{"compound": "Li2GaAlO4", "space_group": "C222_1, no. 20", "method": "PBE", "electron effective mass [m_e]": 0.45}
{"compound": "Nb3Co2NiSi3", "space_group": "P3m1, no. 156", "system": "cell parameters taken from V3Co2NiSi3", "method": "r2SCAN", "density of states within about 0.2 eV of the Fermi level [states/eV per atom]": 0.489}
{"compound": "Ge5SnN8", "space_group": "I-4", "method": "PET-OMat-S (machine-learned potential)", "shear modulus (Hill average) [GPa]": 81.69, "Young's modulus (Hill average) [GPa]": 210.1, "elastic constant C11 [GPa]": 230.7, "elastic constant C12 [GPa]": 131.5, "elastic constant C13 [GPa]": 131.5, "elastic constant C33 [GPa]": 223.6}
{"compound": "marcasite-type ruthenium diarsenide", "method": "r2SCAN", "lowest optical phonon at the zone centre (negative if imaginary) [cm⁻¹]": 134.0}
{"compound": "Pb2ZrSnO6", "space_group": "Pmm2", "method": "SevenNet-l3i5 (machine-learned potential)", "volume [Å³/atom]": 15}
{"compound": "NaBa4Bi3O", "space_group": "I4/mcm, no. 140", "method": "MACE-MPA-0 (machine-learned potential)", "bulk modulus [GPa]": 24}
{"compound": "CsRbPb2Br6", "space_group": "P4/mmm", "method": "PBEsol", "electron effective mass [m_e]": 0.19}
{"compound": "Ga2TiO5", "space_group": "C2/c", "system": "+1.6% uniaxial strain along [010], other dimensions held", "method": "PBE0", "calculated smallest direct gap [eV]": 4.822}
{"compound": "LaBiAl2O6", "space_group": "P4_2/mcm, no. 132", "system": "(001) plane strained biaxially by -1%", "method": "r2SCAN", "strain normal to the (001) plane [%]": 0.863}
{"compound": "Ti2Sn", "space_group": "P6_3/mmc, no. 194", "method": "revPBE", "remark": "doubtful", "density of states within about 0.2 eV of the Fermi level [states/eV per atom]": 0.581}
{"compound": "Mn2RhGa", "space_group": "P4/mmm, no. 123", "method": "PET-OMat-S (machine-learned potential)", "bulk modulus [GPa]": 139}
{"compound": "Be12Hf", "space_group": "I4/mmm, no. 139", "method": "LAK", "density of states within about 0.4 eV of the Fermi level [states/eV per atom]": 0.178}
{"compound": "beta-H2CdO2", "system": "(0001) plane strained biaxially by +0.5%", "method": "TASK", "calculated smallest direct gap [eV]": 3.878}
{"compound": "Al3GaN4", "space_group": "P3m1, no. 156", "system": "at p = 3 GPa", "method": "CHGNet 0.3.0 (machine-learned potential)", "volume [Å³/atom]": 11}
{"compound": "C1b MnCoSb", "method": "PBE", "volume [Å³/atom]": 16}
{"compound": "Ga2AlAs3", "space_group": "P3m1, no. 156", "method": "PBE", "calculated band gap [eV]": 0.9}
{"compound": "Au4VO4", "space_group": "I-42m, no. 121", "system": "+3% [001] uniaxial strain", "method": "PBEsol", "density of states within about 0.2 eV of the Fermi level [states/eV per atom]": 0.374, "energy relative to the unstrained cell [meV/atom]": 2.119, "uniaxial stress, positive in tension [GPa]": 1.666}
{"compound": "alpha-pentatantalum trisilicide", "space_group": "I4/mcm, no. 140", "system": "(001) plane strained biaxially by +0.8%", "method": "PBEsol", "density of states within about 0.4 eV of the Fermi level [states/eV per atom]": 0.368, "energy relative to the unstrained cell [meV/atom]": 2.675, "mean in-plane stress, positive in tension [GPa]": 3.422}
{"compound": "Ba2SeS", "space_group": "P4/mmm", "method": "PBE", "calculated smallest direct gap [eV]": 2.038}
{"compound": "SnZrGe2Si2N8", "space_group": "Pm, no. 6", "system": "(010) plane strained biaxially by -3%", "method": "PBE", "volume [Å³/atom]": 13}
{"compound": "CoBN2", "space_group": "P-6m2", "method": "LDA", "density of states within about 0.2 eV of the Fermi level [states/eV per atom]": 0.398, "mean Fermi velocity [10⁵ m/s]": 5.432}
{"compound": "fluorite titanium dioxide", "space_group": "Fm-3m, no. 225", "method": "LDA (VWN)", "calculated band gap [eV]": 1.0, "measured": "TiO2 (phase not stated): band gap = 3.0 eV (298 K)"}
{"compound": "cubic CsO4Cl", "system": "(111) plane strained biaxially by +3.6%", "method": "SevenNet-l3i5 (machine-learned potential)", "energy relative to the unstrained cell [meV/atom]": 2.447, "mean in-plane stress, positive in tension [GPa]": 0.480}
{"compound": "Pb2Al3", "space_group": "Immm, no. 71", "system": "cell parameters taken from Ga2Al3", "method": "PBEsol", "density of states within about 0.2 eV of the Fermi level [states/eV per atom]": 0.396}